Calculated properties

Q: What does PBEsol give for triclinic ZnHgGe2P2As2 (P1, no. 1) (remark: doubtful: the gap is so narrow that the bands may be inverted)?
A: The me* is 0.02 m0.

Task: estimate the r2SCAN+D3(BJ) result for monoclinic WMoSSe3 (P2/m, no. 10) (remark: doubtful).
Answer: me* 0.62 m0

Q: What does PBEsol give for a sheet of HfZr3S8 (P2/m) (2 layers) (remark: doubtful)?
A: The me* is 0.49 m0.

Task: estimate the r²SCAN result for monoclinic Ca4Sn2S3O5 (Pm, no. 6).
Answer: me* 0.35 m0

Task: estimate the LDA result for Sn2GeS2Se4 (C2/m).
Answer: me* 0.35 m0

Task: estimate the r²SCAN result for Li2ZnSi (F-43m).
Answer: me* 0.41 m0

Q: What does LDA give for monoclinic SrLu2F8 (C2/m, no. 12)?
A: The me* is 0.53 m0.

Task: estimate the AM05 result for ZrF4 (Ccce) (remark: doubtful).
Answer: me* 3.01 m0

Q: What does r²SCAN give for monoclinic CdAl4SbAsP2Se (Pm, no. 6) (remark: doubtful)?
A: The me* is 0.34 m0.

Task: estimate the r2SCAN+rVV10 result for B4PAs2Sb (R3m).
Answer: me* 0.30 m0

Task: estimate the PBEsol result for orthorhombic CaMgN12 (F222, no. 22).
Answer: me* 0.77 m0

Q: What does HSE06 give for triclinic GaSO3H (P-1, no. 2)?
A: The me* is 1.00 m0.

Task: estimate the r²SCAN result for monoclinic K2Cd2F2Br3Cl (Pm, no. 6).
Answer: me* 0.45 m0

Task: estimate the r2SCAN+rVV10 result for YGaI2Cl2 (P-1) (remark: doubtful).
Answer: me* 1.37 m0

Task: estimate the r²SCAN result for a freestanding sheet of monoclinic Hf2Zr2SnS10 (C2/m, no. 12) (thickness 1 layer).
Answer: me* 0.46 m0

Task: estimate the SCAN+rVV10 result for triclinic SnGe2SiTe2S6 (P1, no. 1).
Answer: me* 0.61 m0

Q: What does PBEsol give for triclinic AlGa3S2Se4 (P1, no. 1) (remark: doubtful: it relaxed to a cell whose proportions differ from the given one's by over 8%)?
A: The me* is 0.17 m0.

Q: What does r²SCAN give for orthorhombic Na2LiLu3Rh3Sb3 (Imm2, no. 44)?
A: The me* is 0.24 m0.

Q: What does optPBE-vdW give for trigonal GaB3N3P (P3m1, no. 156) (remark: doubtful)?
A: The me* is 0.51 m0.

Q: What does HISS give for triclinic NbS2F2 (P-1, no. 2)?
A: The me* is 2.19 m0.

Q: What does TASK give for CdSnSCl2 (Cmcm)?
A: The me* is 0.67 m0.

Task: estimate the r²SCAN result for Ti2N2O (Cmc21).
Answer: me* 0.92 m0

Task: estimate the r2SCAN+D4+SOC result for monoclinic BaSI (C2/m, no. 12) (remark: doubtful).
Answer: me* 0.76 m0

Task: estimate the optPBE-vdW result for monoclinic Al3PAs2 (C2, no. 5).
Answer: me* 0.31 m0

Task: estimate the r²SCAN result for trigonal CsRbMgFeH6 (P3m1, no. 156) (remark: doubtful).
Answer: me* 1.08 m0

Task: estimate the HISS result for a freestanding sheet of monoclinic As2S2Se (P2_1/c, no. 14) (thickness of 2 layers).
Answer: me* 0.92 m0

Task: estimate the GLLB-SC result for trigonal Sc2GaF9 (P-3m1, no. 164).
Answer: me* 1.09 m0

Task: estimate the HSE06+D3(BJ) result for orthorhombic Sn4TeS7 (Fmm2, no. 42).
Answer: me* 0.21 m0

Task: estimate the r²SCAN result for tetragonal MgBeSnPbAs4 (I-4, no. 82) (remark: doubtful).
Answer: me* 0.06 m0

Q: What does PBEsol+D3 give for monoclinic K2PbSeTe (P2_1/m, no. 11)?
A: The me* is 0.35 m0.

Q: What does rVV10 give for a freestanding sheet of triclinic HgPF6Br (P1, no. 1) (thickness 1 layer)?
A: The me* is 0.52 m0.

Task: estimate the PBEsol result for monoclinic strontium pyrophosphate (C2/m, no. 12).
Answer: me* 0.49 m0